Computed values

r²SCAN run on Hg2Zn3SSe4 (space group #160) finished: mean electron effective mass = 0.06 electron masses
r²SCAN run on AgInSnTe4 (space group #82) finished: formation energy = -0.30 eV per atom
HSE run on Rh2NiAl4 (space group R-3m) finished: bulk modulus = 167 GPa
MACE-MPA-0 (machine-learned potential) run on BiNi2GaO6 (space group #146) finished: elastic constant C44 = 75.54 GPa, Poisson's ratio (Hill average) = 0.309, longitudinal speed of sound in a polycrystal = 6.176 km/s, transverse speed of sound in a polycrystal = 3.247 km/s, elastic Debye temperature = 482.8 K
GGA-PBEsol run on CsUCuSe3 (space group #63) finished: density of states within about 0.4 eV of the Fermi level = 1.004 states/eV per atom, spin polarisation near the Fermi level = 98.32 %, largest spin moment on one atom = 1.877 μB
MS-B86bl run on Hf3Ge4 (space group Cmcm) (remark: doubtful: it includes the strain energy of another functional's geometry) finished: formation energy = -0.55 eV per atom
EAM (force field) run on Pt2Pd3Ni3 (space group Pmmm) (remark: without LO-TO splitting) finished: highest zone-center phonon frequency = 248 cm⁻¹
r²SCAN run on BaNbAs2 (space group #166) finished: density = 6.387 g/cm³, mean distance to the nearest neighbour = 2.815 Å, lattice constant a = 3.925 Å, lattice constant c = 22.22 Å, mean distance from the As site to its 3 nearest neighbours = 2.687 Å
r²SCAN run on NbNi3 (space group Pmmn), -2% uniaxial strain along [100] finished: longest distance from Ni to its first shell of neighbours = 2.719 Å, mean transverse strain = 0.598 %
GGA-PBEsol run on TiZrCN (space group R3m) finished: formation energy = -1.41 eV per atom
r2SCAN+D3(BJ) run on C10H10Cl2HgN6O2 (space group P-1), at 6 GPa finished: mean electron effective mass = 4.20 electron masses
MACE-MPA-0 (machine-learned potential) run on CrFe3 (space group #166) finished: elastic constant C44 = 72.02 GPa, Poisson's ratio (Hill average) = 0.282, longitudinal speed of sound in a polycrystal = 5.922 km/s, transverse speed of sound in a polycrystal = 3.263 km/s, elastic Debye temperature = 477.4 K